First-principles data

Q: What does GGA-PBEsol give for a Te substitutional on Sb in trigonal Ga3PAsSb (space group No. 156) (1 of 4 replaced)?
A: The calculated energy separation between the highest filled and lowest empty states is 0.000 eV.

Task: estimate the LDA result for trigonal InGaSeTe (space group No. 156).
Answer: calculated energy separation between the highest filled and lowest empty states 0.140 eV

Task: estimate the optB88-vdW result for a P substitutional on S (site 1 of 3) in trigonal ordered SnS1.5Se0.5 (space group No. 156) (1 of 12 replaced) (remark: doubtful: the moment doesn't fit the electron count, so bands are partly filled on this k-mesh).
Answer: calculated energy separation between the highest filled and lowest empty states 0.000 eV

Q: What does PBE+U give for a Pb substitutional on Al in rhombohedral ordered Ga0.5Al0.5Sb (space group No. 160) (1 of 7 replaced)?
A: The calculated energy separation between the highest filled and lowest empty states is 0.000 eV.